Simulation summary

Compound; Symmetry; System; Functional; Remark; Result
C2H10CdCl4N2; P21/c; -; HSE06; -; "computed smallest direct band-gap energy E_g,dir 4.91 eV; computed E_g (with SOC) 4.74 eV"
K2AgAuH6; I4/mmm; -; r²SCAN; -; "energy above the ground-state hull 17 meV/atom; cohesive energy of the solid 2.37 eV atom⁻¹; theoretical density 4.51 g/cm^3; spin-orbit-corrected formation energy per atom -0.177 eV atom⁻¹"
PdC6N2H18Cl2; C2/m; -; r²SCAN+rVV10; -; "size of the Cl NMR quadrupolar coupling C_Q 30.5 MHz; maximum chlorine nuclear quadrupole resonance (NQR) frequency 15.4 MHz"
Ba3CaSb2O9; P-3m1; -; r²SCAN; -; "Sb–O nearest-neighbor distance 1.93 Å; Ca–O nearest-neighbor distance 2.25 Å; Ba–O nearest-neighbor distance 2.90 Å"
BeSiSb2; I-42d; -; r²SCAN+SOC; -; "valence-band spin-orbit splitting Δ_SO 0.59 eV; valence-band spin-splitting energy 0.00 meV; k-linear spin-splitting coefficient of the valence band 0.11 eV Å; conduction-band spin splitting Δ_c 0.00 meV"
CaYAu2; P4/mmm; -; r²SCAN; -; "number of 4d electrons per yttrium atom in filled states 2.3; centre of gravity of the occupied Y 4d states with respect to the Fermi energy -2.69 eV; number of 5d electrons per gold atom in filled states 9.7; centre of gravity of the occupied Au 5d states with respect to the Fermi energy -4.89 eV"
HoMn12; I-4m2; -; r²SCAN; -; "interband ε_2 at 0.5 eV 32; interband ε_2 at 0.75 eV 42; interband ε_2 at 1 eV 35; interband ε_2 at 1.25 eV 33; interband ε_2 at 1.5 eV 27; interband ε_2 at 2 eV 17"
RbNa3Li12Si4O16; I4/m; -; r²SCAN; -; "electron effective mass in the ab plane 0.55 m0; effective mass of electrons along the crystallographic c axis 0.58 m0"
ordered CsK0.5Li0.5Te; Ibam; -; r²SCAN+rVV10 shifted to the HSE06 gap; -; "direct absorption onset at α = 1 μm⁻¹ 3.10 eV; computed energy difference ΔE (absorption onset minus band gap) 0.14 eV; direct absorption onset at α = 10 μm⁻¹ 3.58 eV; α_dir(589 nm) 0.00 per μm; photovoltaic efficiency limit of a 0.5 μm film from direct optical transitions 3.4 %"
SrAlGe3; I4mm; -; r²SCAN; -; "size of the Al NMR quadrupolar coupling C_Q 1.41 MHz; maximum aluminum nuclear quadrupole resonance (NQR) frequency 0.422 MHz"
La6Ir2C; P21/c; 193Ir Mössbauer spectrum; r²SCAN; -; iridium isomer shift referenced to metallic iridium 2.74 mm/s
Na3Mn2HfS6; C2/m; -; r²SCAN; -; size of the spin moment per manganese atom with spin-orbit interaction included 4.06 μ_B
Pr2MgGe2; P4/mbm; -; r²SCAN; metallic, and in good metals electrons carry most of the heat; "Pugh ratio (K/G) 1.38; longitudinal sound velocity 4.76 km/s; shear-wave speed c_s 2.89 km/s; average sound speed v_avg 3.19 km/s; Debye temp. 325 K; κ_ph,min 0.68 W/m-K"
Ca3Ni2Zn4; C2/m; -; r²SCAN; metallic, and in good metals electrons carry most of the heat; "Pugh ratio (K/G) 2.88; longitudinal sound velocity 4.06 km/s; shear-wave speed c_s 1.98 km/s; average sound speed v_avg 2.22 km/s; Debye temp. 245 K; κ_ph,min 0.61 W/m-K"
Zr5Ga2Se2; Cmce; -; r²SCAN; -; "CIE L* 75; a* coordinate in CIELAB color space 0.00; CIE b* 2; chroma in the CIE L*a*b* colour space 2"
demicheleite-(Cl) (BiSCl); Pnma; -; r²SCAN+rVV10; -; "effective hole mass along the crystallographic c axis 0.55 m0; m_h* (∥ b) 1.3 m0; hole effective mass along [100] 1.8 m0"